Computed values

Task: estimate the PBEsol+DMFT result for Fe2V2O7 (space group C2/c).
Answer: maximum dynamically screened moment of a d shell in the paramagnetic state 3.748 Bohr magnetons and highest instantaneous on-site magnetic moment of the d electrons 3.787 Bohr magnetons

Task: estimate the MS2 result for ordered Li2Si0.5Ge0.5S3 (space group P1).
Answer: average electron effective mass 1.28 mₑ

Q: What does OFR2 give for NbPd2Al (space group P4/mmm)?
A: The mean atomic volume is 14.9 Å³/atom.

Q: What does PBEsol give for Ti3NiS6 (space group R-3) (+1.5% uniaxial strain along [1-100])?
A: The mean density of states in a window of roughly ±0.2 eV centred on EF is 0.364 states/eV per atom, the elastic strain energy is 1.601 meV atom⁻¹ and the uniaxial tensile stress (negative in compression) is 2.280 GPa.